Computed values

| Compound | Case | Theory | Remark | Oxygen-17 quadrupolar coupling C_Q [MHz] |
|---|---|---|---|---|
| amorphous InGaZnO4 generated with a cooling rate of 3 K/ps | O atom (bonded to 2 In and 2 Ga; to 1 In and 2 Ga without the defect; 3.20 Å from the defect) at an O vacancy (charge +2; the missing O was bonded to 1 In, 1 Ga and 1 Zn; nearest metals Ga at 2.2 Å, In at 2.3 Å, Zn at 2.3 Å, Zn at 2.7 Å and Zn at 3.2 Å) | HSE06 on r²SCAN geometries | such values missed their lab check; a learned potential made the glass; the sign means little, as η is near 1 | 2.84 |